Calculated properties

Q: What does scalar-relativistic LDA give for a single gas-phase pair of neutral Ne and Si atoms (energy: CM frame, scattering: classical, potential: repulsive part, state: lowest found) (remark: not checked against measurements)?
A: The MTCS at 100 eV is 2.18 Å², the MTCS at 300 eV is 1.26 Å², the MTCS at 1000 eV is 0.515 Å² and the MTCS at 3000 eV is 0.206 Å².

Q: What does ωB97M-V//ωB97X-D3(BJ) give for the gas-phase ion-pair formation e⁻ + GeCl3(acac) → GeCl2(acac)⁺ + Cl⁻ + e⁻ (acac: acetylacetonato) (remark: not checked against measurements)?
A: The 0 K thermochemical threshold energy is 5.79 eV.

Q: What does r2SCAN+rVV10 give for the etch step (*Si)2(*SiF)SiF + NH3(g) → (*Si)2(*SiF)Si(NH2) + HF(g) (NH3 replacing F) on Si(100)-(2×1):F with one F per dimer atom (periodic slab with a lateral area of 1.18 nm²) (remark: this method missed its lab check on barriers)?
A: The E<sub>a</sub> (from the adsorbed state) is 0.72 eV, the barrier height relative to the separated reactants is 0.12 eV, the E<sub>a</sub>,rev (from an intermediate) is 0.49 eV and the overall E<sub>a</sub> (max. rise from any state to a later one, incl. desorption) is 1.16 eV.

Q: What does harmonic transition-state theory on RPBE//rev-vdW-DF2 give for the splitting of SiH<sub>2</sub>OH* into SiH<sub>2</sub>* and OH* on the Mo<sub>3</sub>Si(110) surface with silicon as the outermost layer?
A: The log10 of the forward rate constant in s⁻¹ at 200 °C is 9.1, the log10 of the forward rate constant in s⁻¹ at 300 °C is 9.7, the log10 of the forward rate constant in s⁻¹ at 400 °C is 10.1 and the log10 of the reverse reaction rate per site in s⁻¹ at unit coverages and 300 °C is 10.4.

Task: estimate the binary-encounter-Bethe (BEB) theory on Hartree-Fock orbitals with an ωB97M-V threshold result for gaseous WCl2Br (name: bromodichlorotungsten) (remark: not checked against measurements; Hartree-Fock's electronic state may differ from DFT's).
Answer: electron-impact ionization rate constant (Maxwellian EEDF, T<sub>e</sub> = 2 eV) 3.5e-16 m³/s, electron-impact ionization rate constant (Maxwellian EEDF, T<sub>e</sub> = 3 eV) 2.9e-15 m³/s, electron-impact ionization rate constant (Maxwellian EEDF, T<sub>e</sub> = 5 eV) 2e-14 m³/s and electron-impact ionization rate constant (Maxwellian EEDF, T<sub>e</sub> = 10 eV) 1e-13 m³/s

Q: What does DFT-r2SCAN give for interstitial C at a high-Σ asymmetric grain boundary in bcc Mo (Σ75, (3 -4 0)/(2 -11 10), 52.2°) (site ranked 133 of 140 by stability with a machine-learned interatomic potential (1 = most stable), 0.67 solute atoms/nm²) (remark: not checked against measurements)?
A: The segregation energy vs. lowest-energy bulk site in Mo (E<sub>seg</sub> < 0: bound) is 0.01 eV.

Q: What does DFT-r2SCAN give for a missing Al atom in Al<sub>3</sub>Sc [Pm-3m, cubic]?
A: The relaxation volume V<sub>rel</sub> calculated with a supercell of 216 lattice sites is -0.9 Å³ and the shortest vacancy–Al distance is 2.86 Å.

Q: What does HISS give for Ge on Ga's site near the interface of amorphous Al2O3 on amorphous InGaZnO4 (2.2 Å into the amorphous InGaZnO4 from interface 1) (remark: one site in one model; shallow levels aren't counted)?
A: The Fermi-level-independent charge state in the band gap of amorphous InGaZnO<sub>4</sub> is 1 e.

Task: estimate the r2SCAN-D4//PBE0-D3(BJ) result for the gas-phase reaction [AlH2(NH2)]2 → 2 AlH2(NH2) (remark: not checked against measurements).
Answer: ΔH_298K of dissociation 241.4 kJ/mol

Q: What does DFT-r2SCAN give for slip by 1/2[1-10] on the (111) plane in ZnS [F-43m, cubic] (shuffle-set slip, 2×10²⁰ valence-band holes per cubic centimeter)?
A: The length of the slip vector, b is 3.812 Å.

Q: What does r2SCAN+rVV10 give for substitutional F on one S site with an adjacent S vacancy on the opposite side of free-standing monolayer 2H-MoS<sub>2</sub>?
A: The stable charge state at midgap Fermi level is 0.00 e.

Q: What does r2SCAN+rVV10 give for the ligand transfer F* + SiCl4 → Cl* + SiFCl3, which hands Cl to a top Hf atom (originally bonded to 6 F) on amorphous HfOF<sub>2</sub> (a-HfOF<sub>2</sub>) (lateral cell area of 1.39 nm²) (remark: one site of one small amorphous model)?
A: The ZPE(TS) − ZPE(adsorbed state) is -0.01 eV, the difference in zero-point vibrational energy between the transition state and the separated reactants is 0.02 eV, the ΔZPE_ads (before reaction) is 0.02 eV and the ZPE correction to the reaction energy (separated reactants → separated products) is 0.00 eV.

Q: What does rev-vdW-DF2 give for a stack of α-In2Se3 (fourfold side down), α-In2Se3 (fourfold side down) and α-In2Se3 (fourfold side up) (bottom to top) in AbBcA CbBaC AcBbA stacking (sites lettered from the bottom, anions in capitals) (remark: not checked against measurements; rough, as the gap is nearly or fully closed)?
A: The E<sub>v</sub> vs. top-surface vacuum level is -5.226 eV and the CBM vs. vacuum (top surface) is -5.308 eV.

Q: What does ωB97M-V//ωB97X-D3(BJ) give for the pre-reactive complex for gas-phase ligand exchange between AlF<sub>3</sub> and SiH<sub>2</sub>Cl<sub>2</sub> to form AlHF<sub>2</sub> and SiHCl<sub>2</sub>F (spin singlet) (remark: not checked against measurements)?
A: The enthalpy relative to the separated reactants at 298 K is -59.1 kJ/mol.

Task: estimate the ωB97M-V//ωB97X-D3(BJ) result for SbF<sub>2</sub>Cl⁻(g) → SbFCl(g) + F⁻(g) (remark: not checked against measurements).
Answer: dissociation energy D_0 2.87 eV

Task: estimate the r2SCAN-D4//ωB97X-D3(BJ) result for the gas-phase ion-pair formation e⁻ + GaClBr → GaBr⁺ + Cl⁻ + e⁻ (remark: not checked against measurements).
Answer: 0 K thermochemical threshold energy 8.27 eV